Computed values

## In₇NbS₂ (P6̄m2, hexagonal)
r²SCAN+rVV10 results
net magnetic moment: 0.00 μB per atom

## Mn₂Ge₃O₈ (R3̄m, rhombohedral)
r²SCAN+U+rVV10 results
net magnetic moment: 0.00 μB per atom

## FeF₂ (P3̄1m, trigonal)
r²SCAN+U results
net magnetic moment: 0.44 μB per atom
experiment: FeF2 (amorphous): saturation moment per atom 1.3 μB (film, approximate; saturated at high field, below 21 K, magnetization)

## La₂GeAs (Cmcm, orthorhombic)
r²SCAN+rVV10 results
net magnetic moment: 0.00 μB per atom

## BiAgRb₂ (Cmcm, orthorhombic)
r2SCAN results
net magnetic moment: 0.00 μB per atom

## U₅N₄Te₃ (P4/mmm, tetragonal)
PBE results
net magnetic moment: 0.99 μB per atom

## Zn₄Cu₂IrRu (P4/mmm, tetragonal)
r2SCAN results
net magnetic moment: 0.00 μB per atom

## In₂NiBa (Cmcm, orthorhombic)
r2SCAN results
net magnetic moment: 0.00 μB per atom

## H₃O₅KS (Pna2₁, orthorhombic)
r²SCAN+rVV10 results
net magnetic moment: 0.00 μB per atom

## InSBr (P3m1, trigonal)
r²SCAN+rVV10 results
net magnetic moment: 0.00 μB per atom

## Ru₄Rb₃P₅ (Im3̄m, cubic)
r²SCAN+rVV10 results
net magnetic moment: 0.00 μB per atom

## Co₈LaSi₅ (I4/mcm, tetragonal)
r2SCAN results
net magnetic moment: 0.64 μB per atom